{"compound": "Ta4NbRh", "space_group": "Cmmm", "method": "r²SCAN", "plasma energy ħω_p along a [eV]": 5.5, "plasma frequency along the b axis [eV]": 4.0, "ωp (E ∥ c) [eV]": 5.3}
{"compound": "AgAl2", "space_group": "P-3m1", "method": "r²SCAN", "ωp [eV]": 8.1, "square root of the mean-square Fermi velocity [×10⁶ m/s]": 1.28, "electron–phonon coupling-weighted log-average phonon energy ħω_log [meV]": 21, "Allen–Dynes root-mean-square phonon frequency ω2 [meV]": 26, "Eliashberg function moment 2∫ω α²F(ω) dω [meV²]": 200, "phonon energy at which the cumulative electron-phonon coupling λ(ω) reaches half its total [meV]": 24}
{"compound": "ScNi2Si2", "space_group": "I4/mmm", "method": "r²SCAN", "plasma energy ħω_p along a [eV]": 4.5, "ωp (E ∥ c) [eV]": 6.3}
{"compound": "hexagonal In1 Pt2 Y1", "space_group": "P63/mmc, #194", "method": "PBEsol + spin-orbit coupling", "plasma energy ħω_p along a [eV]": 4.6, "ωp (E ∥ c) [eV]": 3.8}
{"compound": "hexagonal Laves phase MgIr2", "method": "r²SCAN", "ωp [eV]": 4.6, "square root of the mean-square Fermi velocity [×10⁶ m/s]": 0.41, "D(EF) including both spins [per eV per atom]": 0.77, "electron-phonon interaction constant λel-ph": 0.65, "λtr": 0.71, "λtr-weighted median phonon energy [meV]": 13}
{"compound": "tetragonal Dy1 Ge2 Pd2", "space_group": "I4/mmm, #139", "method": "r²SCAN", "ωp [eV]": 5.5, "square root of the mean-square Fermi velocity [×10⁶ m/s]": 0.69, "electron–phonon coupling-weighted log-average phonon energy ħω_log [meV]": 10, "Allen–Dynes root-mean-square phonon frequency ω2 [meV]": 14, "Eliashberg function moment 2∫ω α²F(ω) dω [meV²]": 100, "phonon energy at which the cumulative electron-phonon coupling λ(ω) reaches half its total [meV]": 9.7}
{"compound": "tetragonal Au1 Mn2", "space_group": "I4/mmm, #139", "method": "PBEsol", "plasma energy of the carriers of each spin [eV]": 2.6, "DOS at EF per spin channel [per eV per atom]": 0.19, "electron-phonon coupling strength for carriers of either spin": 0.19, "electron–phonon transport coupling constant λtr for carriers of either spin": 0.21}
{"compound": "orthorhombic Ga2 Ni1 Sc1", "space_group": "Cmcm, #63", "method": "r²SCAN", "plasma energy ħω_p along a [eV]": 4.9, "plasma frequency along the b axis [eV]": 4.0, "ωp (E ∥ c) [eV]": 3.4}